compound & symmetry & system & theory & result \\
\hline
ordered Al0.125In0.375Ga0.5P0.75Sb0.25 & Pm & - & MGGAC & calculated VBM–CBM gap 0.7 eV \\
Sn9Si2C & P3m1 & -1.6% uniaxial strain along [1-100] & MS-B86bl & DOS within ~0.4 eV of EF 0.203 states/eV per atom \\